Simulation summary

Q: What does PBEsol give for substitutional Ga on the Si site (site 7 of 8) in C1 Ge1 Si4 in #6 (sublattice concentration 1/24)?
A: The a-axis lattice constant is 7.461 Å, the cell length b is 3.201 Å, the unit cell dimension c is 8.482 Å, the ⟨d_NN⟩ at the dopant site is 2.038 Å and the change in cell volume per atom is 0.823 %.